Calculated properties

| Compound | System | Method | Remark | Result |
|---|---|---|---|---|
| (OH + H)/Ge(100)-(2×1) with one pair on every dimer and all pairs oriented alike along the row | band of the N-C stretch of CH2 bonded to C and N (mixed with the C-C stretch of CH3 bonded to C; rock of CH3 bonded to C; 2 modes per cell) at the reacting site after the step O-H* + Hf(NEtMe)4 → O-Hf(NEtMe)3* + HNEtMe, 1.3 nm² cell | GGA-PBEsol | not checked against measurements; the product may have lower forms; rough, from few k-points | infrared intensity per cell, sum of the two in-plane polarizations 160 km/mol |
| clean Mo(110) surface | band of the skeletal bend at N bonded to two C and two Mo (mixed with the skeletal bend at Mo bonded to 10 Mo and N; one mode per cell) at the reacting site after the step SiH3(NiPr2) → SiH3* + NiPr2*, 1.1 nm² cell | GGA-PBEsol | not checked against measurements; the product may have lower forms | out-of-plane IR intensity per cell 0.0 km/mol |
| amorphous SiO2 surface carrying 4.1 × 10¹⁴ OH/cm² | band of the wag of CH2 bonded to C and Si (one mode per cell) at the reacting site after the step O-H* + O-Si(nPr)Cl2* → (O)2Si(nPr)Cl* + HCl (earlier: Si(nPr)Cl3 binds at O-H and loses Cl as HCl), 1.5 nm² cell | GGA-PBEsol | not checked against measurements; one small patch, and a learned potential made the glass; the product may have lower forms; rough, from few k-points | infrared intensity per cell, sum of the two in-plane polarizations 4.8 km/mol |
| amorphous Si3N4 with 4.3 NH2 and 4.3 NH per nm² | band of the Hf-N stretch of N bonded to two C and Hf (mixed with the torsion of CH3 bonded to N; one mode per cell) at the reacting site after the step N-H* + Hf(NMe2)4 → N-Hf(NMe2)3* + HNMe2, 1.2 nm² cell | rev-vdW-DF2 | not checked against measurements; one small patch, and a learned potential made the glass; the product may have lower forms; less sure, as it couples to atoms that were held | out-of-plane IR intensity per cell 5.1 km/mol |
| OH-terminated α-Al2O3(0001) with 15.3 bridging OH nm⁻² | band of the Al-O stretch of OH bonded to two Al (mixed with the bend of OH bonded to two Al; 2 modes per cell) at the reacting site before the step O-H* + O-Hf(OH)3* → (O)2Hf(OH)2* + H2O (earlier: HfCl4 binds at O-H and loses Cl as HCl, then H2O replaces the grafted group's Cl with OH, releasing HCl (three times)), 1.4 nm² cell | r²SCAN+rVV10 | not checked against measurements; less sure, as it couples to atoms that were held | out-of-plane IR intensity per cell 7.4 km/mol |
| amorphous InGaZnO4 surface carrying 6.9 × 10¹⁴ OH/cm² | band of the Ga-O stretch of OH bonded to Ga (the lower in wavenumber of 2 such; one mode per cell) at the reacting site before the step O-GaMe2* + H2O → O-GaMe(OH)* + CH4 (earlier: GaMe3 binds at O-H and loses Me as CH4), 1.2 nm² cell | rev-vdW-DF2 | not checked against measurements; one small patch, and a learned potential made the glass | out-of-plane IR intensity per cell 5.3 km/mol |
| clean Ru(0001) surface | band of the rock of CH3 bonded to N (mixed with the antisymmetric N-C stretch of CH3 bonded to N; the 3rd highest in wavenumber of 3 such; 2 modes per cell) at the reacting site before the step NMe2* → MeN=CH2* + H* (earlier: NMe2 is adsorbed alone), 1.0 nm² cell | rev-vdW-DF2 | not checked against measurements | out-of-plane IR intensity per cell 0.0 km/mol |
| hydroxyl-terminated monoclinic HfO2(-111) with 2.3 terminal and 2.3 bridged OH per nm² | band of the skeletal bend at CH bonded to two C (mixed with the C-C stretch of CH bonded to two C; C-N stretch of NH bonded to C and Hf; the highest in wavenumber of 3 such; one mode per cell) at the reacting site after the step OH* + aniline → NHPh* + H2O, 1.3 nm² cell | r²SCAN+rVV10 | not checked against measurements; the product may have lower forms | out-of-plane IR intensity per cell 4.2 km/mol |
| clean Si0.25Ge0.75(001)(2×1) | band of the antisymmetric deformation of SiH3 bonded to Si (2 modes per cell) at the reacting site after the step SiH4(g) → SiH3* + H* (at the two atoms of one dimer (bare Si and bare Si)), 2.5 nm² cell | r²SCAN+rVV10 | not checked against measurements; the product may have lower forms | out-of-plane IR intensity per cell 3.7 km/mol |
| clean (2 × 1) Si(001) surface | band of the symmetric Si-Cl stretch of Cl bonded to Si (one mode per cell) at the reacting site after the step SiCl2(g) → SiCl2* (at neighbouring atoms of two dimers in one row (bare Ge and bare Ge)), 2.4 nm² cell | GGA-PBEsol | not checked against measurements; the product may have lower forms | out-of-plane IR intensity per cell 43 km/mol |
| OH/H-terminated AlN(10-10) (one OH on each surface Al, one H on each surface N) | band of the Al-O stretch of OH bonded to Al and Hf (one mode per cell) at the reacting site after the step O-H* + HfCl4 → O-HfCl3* + HCl, 0.9 nm² cell | GGA-PBEsol | not checked against measurements; the product may have lower forms; rough, from few k-points | infrared intensity per cell, sum of the two in-plane polarizations 2.7 km/mol |
| bare Ir(111) | band of the Ir-H stretch of IrH bonded to 9 Ir (one mode per cell) at the reacting site after the step OH* → O* + H* (earlier: OH is adsorbed alone), 1.0 nm² cell | r²SCAN+rVV10 | not checked against measurements; the product may have lower forms | out-of-plane IR intensity per cell 0.3 km/mol |
| NH2/H-terminated GaN(10-10) (one NH2 on each surface Ga, one H on each surface N) | band of the rock of NH2 bonded to Ga (mixed with the wag of NH2 bonded to Ga; 6 modes per cell), 1.0 nm² cell | r²SCAN+rVV10 | not checked against measurements | out-of-plane IR intensity per cell 2.3 km/mol |